DFT results

hydroxylated monoclinic ZrO2 (-111) surface with a bridging OH density of 4.5 nm⁻², reaction O-H* + MoO2Cl2 → O-MoO2Cl* + HCl at a full inhibitor layer of butanethiol (bound by BuSH + OH* → C4H9S* + H2O; 3.0 per nm²), less one molecule per cell,, 1.33 nm² cell, gas at 10 Pa by transition-state theory on HSE06-D3(BJ)//r2SCAN+rVV10 (remark: not checked against measurements; from a constrained structure, not a true saddle; the products lie above the transition state; with estimated vibrations) -> Arrhenius activation energy of the reaction from the adsorbed state (400 °C) 1.55 eV, log10 of the rate constant of the reaction from the adsorbed state in s⁻¹ (400 °C) 1.6, log10 of the reaction probability per collision (400 °C) 0.0
gaseous RhOBr2, name: dibromooxorhodium by ωB97M-V//ωB97X-D3(BJ) -> Br 4p share of the orbital emptied by vertical ionization 70 %, Rh 4d share of the orbital emptied by vertical ionization 30 %, root-mean-square radius of the orbital emptied by vertical ionization 2.1 Å
CH2CCH + O → CHCCH + OH reaction with all species adsorbed on Ru(10-11) by rev-vdW-DF2 (remark: this method missed its lab check) -> activation barrier from the separately adsorbed reactants 1.46 eV
SiOCH, modeled as methylated amorphous SiO2 with 2.8 Si-CH3 and 1.4 OH per nm², H2 adsorbed on a full inhibitor layer of hexamethyldisilazane (bound by SiMe3(NHSiMe3) + H* → SiC3H9* + SiC3H11N; 0.7 per nm²), 1.45 nm² cell by r2SCAN+rVV10 (remark: this method missed its lab check on layers' densities and losses; one patch of a glass that a learned potential made; the slab may have a lower form) -> molecular adsorption energy (negative if bound) -0.07 eV
Al-terminated C2/m CuAl(001) with 8.2 O atoms per nm², deposited at random and annealed, mean of 2 samples, cut with its top layer 0.22 Å above the next (Al) layer, termination variant 1, 146 Å² surface cell, cell with β = 125° by r2SCAN + Boltzmann transport (remark: this method missed its lab check on pure metals; the bare face reconstructs in this cell) -> diffuseness 1 - p of electron scattering (share of drift momentum lost, 0 if specular) 0.821, added resistivity times thickness per surface of a thick film (averaged over current directions) 19.26 μΩ cm nm, added resistivity times thickness per surface of a thick film (current along [010]) 15.56 μΩ cm nm, added resistivity times thickness per surface of a thick film (current along [100]) 22.95 μΩ cm nm
intergranular diffusion of Ge along the Σ5 (310)[001] symmetrical tilt boundary in fcc Cu by RPBE (remark: the same calculation in r2SCAN missed its lab check) -> segregation energy from its most stable site in bulk Cu (negative if bound) -0.32 eV
Ba-substituted m-phase HfO2 (P21/c) with a Ba cation fraction of 3.12% and a compensating O-vacancy fraction of 1.56%, clamped to the polar phase's (001) plane at -1% biaxial strain, in its own lowest orientation, one quasi-random Hf31BaO63 cell by r2SCAN+rVV10 (remark: not checked against measurements) -> mean static permittivity (at fixed strain) 17.1, static permittivity normal to the film (at fixed strain, with its long axis along the film's normal and its twofold axis in the film's plane) 15.0, mean optical permittivity 4.60, lowest principal static permittivity (at fixed strain) 14.4, middle principal static permittivity (at fixed strain) 18.4, highest principal static permittivity (at fixed strain) 18.6
an isolated pair of neutral C and Pt atoms, lowest electronic state found, relative to the separate atoms by scalar-relativistic ωB97M-V (remark: not checked against measurements; lacks spin-orbit coupling, which matters here) -> interaction energy (0.8 Å apart) 126.5 eV, interaction energy (0.9 Å apart) 69.89 eV, interaction energy (1 Å apart) 37.44 eV, interaction energy (1.1 Å apart) 18.43 eV, interaction energy (1.2 Å apart) 7.166 eV, interaction energy (1.3 Å apart) 0.571 eV